Computed values

- Cu in Fm-3m, cleavage through a sheet of W on Cu sites in the (111) plane, 4.52 W per nm² or 1 per 4 primitive cells of the plane, neutral cell, cut between atomic planes 2.06 Å apart: r²SCAN decohesion stress at 2.2 Å opening without atomic relaxation 3.98 GPa
- hexagonal SiC in P6_3mc, No. 186, mode I cleavage on (10-11), Si/C-terminated surface pair of 4H, formed by parting adjacent atomic layers originally 0.48 Å apart: r²SCAN decohesion stress at 0.15 Å opening without atomic relaxation 34.8 GPa, decohesion stress at 0.3 Å opening without atomic relaxation 53.6 GPa, decohesion stress at 0.45 Å opening without atomic relaxation 62.5 GPa, decohesion stress at 0.6 Å opening without atomic relaxation 65.1 GPa, decohesion stress at 0.8 Å opening without atomic relaxation 62.6 GPa, decohesion stress at 1.05 Å opening without atomic relaxation 49.9 GPa
- Ru in P63/mmc, cleavage through a sheet of interstitial C in the (0001) plane, 3.95 C per nm² or 1 per 4 primitive cells of the plane, neutral cell, cut between atomic planes 2.13 Å apart: r²SCAN decohesion stress at 0.25 Å opening without atomic relaxation 31.9 GPa, decohesion stress at 0.45 Å opening without atomic relaxation 39.8 GPa, decohesion stress at 0.54 Å opening without atomic relaxation 40.4 GPa, decohesion stress at 0.65 Å opening without atomic relaxation 39.6 GPa, decohesion stress at 0.9 Å opening without atomic relaxation 34.2 GPa, decohesion stress at 1.4 Å opening without atomic relaxation 19.2 GPa
- cubic Au in Fm-3m, No. 225, cleavage along a (111) plane doped with Sn at Au sites, 1 Sn per 4 primitive in-plane unit cells (planar density 3.39 × 10¹⁴ cm⁻²), electrically neutral cell, fracture plane between layers initially 2.38 Å apart: r²SCAN decohesion stress at 0.25 Å opening without atomic relaxation 8.58 GPa, decohesion stress at 0.45 Å opening without atomic relaxation 9.70 GPa, decohesion stress at 0.65 Å opening without atomic relaxation 9.09 GPa, decohesion stress at 0.9 Å opening without atomic relaxation 7.61 GPa, decohesion stress at 1.4 Å opening without atomic relaxation 4.66 GPa, decohesion stress at 2.2 Å opening without atomic relaxation 1.84 GPa
- cubic TiN in Fm-3m, No. 225, mode I cleavage on (211), both surfaces Ti–N terminated, initial interplanar distance 0.86 Å at the cleavage plane: r²SCAN (remark: r2SCAN probably overstates the clean faces' magnetism) decohesion stress at 1.4 Å opening without atomic relaxation 28.6 GPa, decohesion stress at 1.9 Å opening without atomic relaxation 14.6 GPa, decohesion stress at 2.6 Å opening without atomic relaxation 5.87 GPa, decohesion stress at 3.6 Å opening without atomic relaxation 1.73 GPa
- Si in Fd-3m, cleavage through a sheet of Ge on Si sites in the (110) plane, 1.19 Ge per nm² or 1 per 4 primitive cells of the plane, neutral cell, cut between atomic planes 1.92 Å apart: r²SCAN decohesion stress at 2.2 Å opening without atomic relaxation 3.73 GPa
- cubic Al in Fm-3m, No. 225, cleavage fracture along a (111) sheet of F_i defects, 1 F per 4 primitive in-plane unit cells (planar density 3.63 × 10¹⁴ cm⁻²), electrically neutral cell, fracture plane between layers initially 2.30 Å apart: r²SCAN decohesion stress at 0.25 Å opening without atomic relaxation 4.62 GPa, decohesion stress at 0.45 Å opening without atomic relaxation 5.44 GPa, decohesion stress at 0.5 Å opening without atomic relaxation 5.48 GPa, decohesion stress at 0.65 Å opening without atomic relaxation 5.36 GPa, decohesion stress at 0.9 Å opening without atomic relaxation 4.97 GPa, decohesion stress at 1.4 Å opening without atomic relaxation 3.57 GPa
- Co in P63/mmc, cleavage through a sheet of V on Co sites in the (0001) plane, 4.78 V per nm² or 1 per 4 primitive cells of the plane, neutral cell, cut between atomic planes 1.98 Å apart: GGA-PBEsol decohesion stress at 0.25 Å opening without atomic relaxation 28.4 GPa, decohesion stress at 0.45 Å opening without atomic relaxation 35.8 GPa, decohesion stress at 0.55 Å opening without atomic relaxation 36.5 GPa, decohesion stress at 0.65 Å opening without atomic relaxation 36.0 GPa, decohesion stress at 0.9 Å opening without atomic relaxation 31.5 GPa, decohesion stress at 1.4 Å opening without atomic relaxation 19.4 GPa